Computed values

According to DD-r2SCAN, Na on Al's site in α-Al2O3 (R-3c) (in its lowest form at each charge) (remark: the supercell may bias an open shell's anisotropy; not checked against measurements) has a biaxial strain coefficient of the formation energy ((001) plane, tensile strain positive) in charge state -1, Fermi energy at the valence-band maximum of -331 meV/%, a dE_f/dε for uniaxial stress ∥ [100] (ε > 0 in tension, q = -1, EF = E_VBM, min. over orientations) of -143 meV/% and a max. dE_f/dε over orientations (uniaxial stress ∥ [100], tensile ε > 0, q = -1, EF = E_VBM) of -90 meV/%. At the HSE06 hybrid DFT level, a Cu interstitial defect (Cu_i) in monoclinic hafnium oxide (ground-state structure at each charge state q) (remark: the supercell may bias an open shell's anisotropy; not checked against measurements) shows a biaxial strain coefficient of the formation energy ((001) plane, tensile strain positive) in charge state +2, Fermi energy at the valence-band maximum of -112 meV/% and a dE^f/dε under [100] uniaxial tension, charge state +2, EF = EV of -31 meV/%.